Computed values

SrCuFeF7 (space group #15)
functional: r2SCAN
enthalpy of formation: -2.83 eV atom⁻¹

K2LiCuTe2 (space group #187)
functional: r2SCAN+rVV10
enthalpy of formation: -0.93 eV atom⁻¹